Calculated properties

TaGa3 (I4/mmm, #139), (001) plane strained biaxially by +2%
functional: PET-OMAD-S (machine-learned potential)
softest optical mode frequency at q = 0 (negative if unstable): 74.46 cm-1

MgZnTi2O6 (Cm, #8)
functional: MACE-MPA-0 (machine-learned potential)
softest optical mode frequency at q = 0 (negative if unstable): 102.7 cm-1

In3GaSbAs3 (R3m, #160)
functional: PET-OMat-S (machine-learned potential)
softest optical mode frequency at q = 0 (negative if unstable): 33.59 cm-1

RuPtPd2Si4 (Pm, #6)
functional: PET-OMat-S (machine-learned potential)
softest optical mode frequency at q = 0 (negative if unstable): 77.81 cm-1